Compound & Case & Functional & Remark & Result \\
\hline
protonolysis reaction Ga(CH₃)₃ + HN(CH₃)₂ → Ga(N(CH₃)₂)(CH₃)₂ + CH₄ in the gas phase & - & ωB97M-V//ωB97X-D3(BJ) & - & 298 K reaction enthalpy -68.1 kJ/mol; ΔG_rxn (100 °C, 1 bar) -54.5 kJ/mol; ΔG_rxn (200 °C, 1 bar) -51.0 kJ/mol; ΔG_rxn (300 °C, 1 bar) -47.6 kJ/mol; ΔG_rxn (400 °C, 1 bar) -44.2 kJ/mol \\
the reaction WH2Cp2(g) + 4 CH3CH2OH(g) → W(s) + 4 CH3CHO(g) + 5 C2H4(g) & - & ωB97M(2) with measured sublimation enthalpies & the same calculation in ωB97M-V missed its lab check & reaction enthalpy at 298 K 3.50 eV \\
bare Co(0001) & surface Co atom (bonded to 9 Co, and to Co of the adsorbate; 0.1 Å below the adsorbate-free surface's top heavy atom; one of 2 alike) beside intact adsorbed CoCp2, coverage 1.19 per nm² & RPBE ΔSCF on r2SCAN+rVV10 geometries & its lab check passed, but had no case like this; partly dissociated, with a bond stretched by over 18%; its calibration, in a metal, may not carry over; at best metastable, as a reacted form is lower; about the mean of a spin-split line & Co 2p3/2 core-level binding energy relative to EF (calibrated against one experimental peak) 778.33 eV \\
Al(CH₃)₃* dissociation to Al(CH₃)₂* and CH₃* on the Al-terminated RuAl(100) surface at a precoverage of 5.6 Cl nm⁻² & A = 1.07 nm² & rev-vdW-DF2 & this method missed its lab check on clean surfaces' barriers; the search may have missed a lower arrangement of the layer & barrier height from the adsorbed reactant to the transition state 0.57 eV; activation barrier for the back reaction starting from separately adsorbed products 0.71 eV; energy of the activated complex relative to the reactant in the gas phase -1.22 eV; transition-state destabilisation relative to the clean surface, both energies referenced to the gas (positive = less stable) -0.68 eV \\
the reaction Sc(MeCp)3* → Sc(cyclo[C(CH2)CHCHCHCH])(MeCp)2* + H* on Sc/Si-terminated ScSi(010) (axes c < a < b) & - & optB88-vdW//rev-vdW-DF2 & the same calculation in rev-vdW-DF2 missed its lab check; an adsorbed state has a lower form, perhaps behind a barrier & barrier height from the adsorbed reactant to the transition state 0.93 eV \\
decomposition of Al(CH₃)ClI* to AlClI* + CH₃* on D0₂₃-structured (I4/mmm) ZrAl₃(110) with Al termination & - & r2SCAN+rVV10//rev-vdW-DF2 & this method puts whole depositions too far uphill & reaction energy at infinite separation of the adsorbed species 0.26 eV \\
amorphous SiO₂ with a surface OH density of 4.1 nm⁻² & band of the bend of OH bonded to Si (mixed with the antisymmetric Si-O stretch of OH bonded to Si; the 3rd highest in wavenumber of 3 such; one mode per cell) at the reacting site before the step O-H* + (O)2Hf(C5H5)(NMe2)* → (O)3Hf(C5H5)* + HNMe2 (earlier: HfCp(NMe2)3 binds at O-H and loses NMe2 as HNMe2, then the grafted group loses NMe2 as HNMe2 to another O-H), simulation cell of 1.5 nm² & r2SCAN+rVV10 & not checked against measurements; one small patch, and a learned potential made the glass & IR band intensity per simulation cell (electric field along the surface normal) 5.0 km/mol \\
C_O accompanied by added F near the interface of an a-SiO₂ layer on a-InGaZnO₄ (model #2) & at a depth of 1.9 Å in amorphous InGaZnO₄ from interface 1 & r²SCAN & one site in one model; includes a wider rearrangement of the stack; an unsure charge correction; its depth differs with its charge; not checked against measurements & energy of reaction for passivation, atoms referenced to F₂ molecules, Fermi energy at midgap of a-InGaZnO₄ (negative = exothermic) -2.87 eV; ΔE_pass for HF → passivated defect + 1/2 H₂, EF at midgap of a-InGaZnO₄ (negative = exothermic) -0.05 eV \\
clean (2 × 1) Si(001) surface & band of the antisymmetric Si-Cl stretch of Cl bonded to Si (2 modes per cell) at the reacting site after the step SiHCl3(g) → SiCl3* + H* (at the two atoms of one dimer (bare Si and bare Ge)), simulation cell of 2.4 nm² & r2SCAN+rVV10 & the product may have lower forms & position of the band's lowest-lying mode in the harmonic approximation 557 1/cm; harmonic vibrational frequency of the band's highest mode 582 1/cm; harmonic wavenumber for polarization perpendicular to the surface 581 1/cm; harmonic frequency for in-plane polarization 565 1/cm \\
Al vacancy in the near-interface region of Si₃N₄ on polar-face Al₀.₂₅Ga₀.₇₅N & interface 1, metal-polar (0001) surface of Al₀.₂₅Ga₀.₇₅N adjoining Si₃N₄: site 5.8 Å within Al₀.₂₅Ga₀.₇₅N, bonded to 4 N & TASK & one site in one model; a broken-symmetry spin state; the same calculation in HSE06 missed its lab check & effective U for charge state 0 0.96 eV \\
hexagonal boron nitride & Si_B–C_N, at the measured lattice, charge +1, spin 1/2, about Cs symmetry, nucleus: N with 3 B at 1.44 to 1.46 Å, 2.57 Å from the atom with the most spin, mean of 2 alike & HSE & - & site-projected net spin of p character (PAW sphere) 0.016 electrons \\
formation of IrH₂(CH₃)(CO)₃ from IrH(CO)₃ and CH₄ by gas-phase oxidative addition & - & CCSD(T)//ωB97X-D3(BJ) & the same calculation in ωB97M-V missed its lab check on activation energies; its basis overbinds saddles with such heavy atoms, so the barrier is probably too low & Δ‡H at 298 K (singlet PES, referenced to separated reactants) 89.9 kJ/mol \\